Simulation summary

crystal, symmetry, case, functional, remark, result
reaction Sc(Me-amd)3(g) + SiH3CH3(g) → ScSi(s) + 3 C2H4(g) + 6 HCN(g) + 11/2 H2(g) + CH4(g), -, "Me-amd: N,N'-dimethylacetamidinate", rev-vdW-DF2, "this method missed its lab check, putting depositions too far uphill", electronic reaction energy 14.20 eV; reaction free energy with each gas at 1 bar (200 °C) 3.50 eV; reaction free energy with each gas at 1 bar (300 °C) 1.61 eV; reaction free energy with each gas at 1 bar (400 °C) -0.27 eV
ordered Hf0.5Zr0.5O2, "Pc, #7", "substitutional N impurity at the O site (N_O), O site, 2 Hf + 2 Zr neighbours at a mean 2.19 Å, net moment 0 μB at charge +7 and 1 μB at charge +6, metastable form at charge +6", HISS, it has rearranged away from the named sites; one charge is never the lowest (negative U); an unsure charge correction; a lower structure may be missing; such values missed their lab check, vertical emission energy if radiative (electron capture at charge +7) 0.98 eV; vertical photoionization energy (electron release from charge +6) 3.37 eV
bixbyite In2O3, -, "oxygen–indium divacancy (V_O–V_In), In sublattice position coordinated by 6 O atoms, mean separation 2.19 Å, total spin magnetization 1 μB (charge state +2), 0 μB (charge state +1)", HSE06, one charge is never the lowest (negative U), transition level above valence band (+2/+1) 1.61 eV; transition level below conduction band (+2/+1) 0.99 eV
gaseous Nb(SiMe3)Cl4, -, name: tetrachloro(trimethylsilyl)niobium, binary-encounter-Bethe (BEB) theory on G0W0 levels//ωB97X-D3(BJ), not checked against measurements, peak total electron-impact ionization cross section 31.9 Å²; electron energy at the peak of the ionization cross section 68 eV